DFT results

When cubic SnPb3Se4 in Pm-3m is calculated with PBEsol (remark: doubtful: the cell and its end members may not have kept one structure), the energy of mixing from SnSe and PbSe in the Fm-3m structure is 3.921 meV/atom.
When tetragonal SnPbSe2 in P4/mmm is calculated with PET-OMAD-S (machine-learned potential) (remark: doubtful: the cell and its end members may not have kept one structure), the energy of mixing from SnSe and PbSe in the Fm-3m structure is 4.186 meV/atom.